formula	space group	system	functional	result
HfGe	Cmcm	-	HSE12s	density of states within about 0.2 eV of the Fermi level 0.299 states/eV per atom
Hf5Ag	P4/mmm	-	MS2	density of states within about 0.2 eV of the Fermi level 1.006 states/eV per atom
VNb2CN2	Amm2	-	PBEsol	density of states within about 0.2 eV of the Fermi level 0.491 states/eV per atom; shear modulus (Hill average) 197.4 GPa; Young's modulus (Hill average) 490.7 GPa; Drude plasma energy (mean over directions) 3.304 eV; resistivity times mean free path, ρλ (mean over directions) 14.33 10⁻¹⁶ Ω m²; Poisson's ratio (Hill average) 0.243
Ni2Cu2Al	I4/mmm	+1% biaxial strain in the (001) plane	r2SCAN+rVV10	density of states within about 0.2 eV of the Fermi level 0.432 states/eV per atom; energy relative to the unstrained cell 0.756 meV/atom; mean in-plane stress, positive in tension 1.067 GPa
TiTaW2	F-43m	-	HSE06	density of states within about 0.2 eV of the Fermi level 0.874 states/eV per atom; mean Fermi velocity 6.531 10⁵ m/s
Pt2AgCu5	P4/mmm	-	HSE06	density of states within about 0.2 eV of the Fermi level 0.283 states/eV per atom
ordered SnSe0.5Te0.5	Pmmn	-	PBEsol	density of states within about 0.2 eV of the Fermi level 0.183 states/eV per atom
Ni2CuAl	Pmmm	-	WC	density of states within about 0.2 eV of the Fermi level 0.359 states/eV per atom; mean Fermi velocity 5.268 10⁵ m/s
Nb2Mo4IrPt	Pmmm	-	LDA	density of states within about 0.2 eV of the Fermi level 1.177 states/eV per atom
β-WB	Cmcm	-1.2% uniaxial strain parallel to [010]	r2SCAN+rVV10	density of states within about 0.2 eV of the Fermi level 0.362 states/eV per atom; mean Fermi velocity 7.144 10⁵ m/s
SrPtCu	P-6m2	in the SrPtZn lattice	mBEEF	density of states within about 0.2 eV of the Fermi level 0.355 states/eV per atom; mean Fermi velocity 7.117 10⁵ m/s
Zr2Al	I4/mcm	+4.5% uniaxial strain along [100], other dimensions held	WC	density of states within about 0.2 eV of the Fermi level 1.268 states/eV per atom
Ta3W2	I4/mmm	-	mBEEF	density of states within about 0.2 eV of the Fermi level 0.822 states/eV per atom
Heusler YCu2In	-	-	r²SCAN	density of states within about 0.2 eV of the Fermi level 0.322 states/eV per atom; mean Fermi velocity 7.181 10⁵ m/s
Sc2Ge	P6_3/mmc	-	r2SCAN-L	density of states within about 0.2 eV of the Fermi level 1.399 states/eV per atom
Au4InSn3	Pmm2	-	r²SCAN	density of states within about 0.2 eV of the Fermi level 0.311 states/eV per atom
In3AlN3As	Cm	-	PBEsol	density of states within about 0.2 eV of the Fermi level 0.120 states/eV per atom
Co3CuAl4	P4/mmm	-	WC	density of states within about 0.2 eV of the Fermi level 0.387 states/eV per atom
LaInSi2	P-3m1	biaxial ε∥ = -3%, (11-20) plane	AM05	density of states within about 0.2 eV of the Fermi level 0.325 states/eV per atom
LaZnGa2	R-3m	-	HSE03	density of states within about 0.2 eV of the Fermi level 0.329 states/eV per atom; mean Fermi velocity 6.418 10⁵ m/s
hcp Au	P6_3/mmc	-	vdW-DF-C09	density of states within about 0.2 eV of the Fermi level 0.288 states/eV per atom
BaPtInSn2	Imm2	biaxial ε∥ = -1.6%, (001) plane	PBEsol	density of states within about 0.2 eV of the Fermi level 0.389 states/eV per atom; energy relative to the unstrained cell 3.958 meV/atom; mean in-plane stress, positive in tension -1.484 GPa
ordered Mg0.2Cd0.8O	I4/m	biaxial ε∥ = +1%, (100) plane	PBEsol	density of states within about 0.2 eV of the Fermi level 0.124 states/eV per atom; energy relative to the unstrained cell 1.553 meV/atom; mean in-plane stress, positive in tension 1.987 GPa
Zr3InB	Pm-3m	-	optB88-vdW	density of states within about 0.2 eV of the Fermi level 0.627 states/eV per atom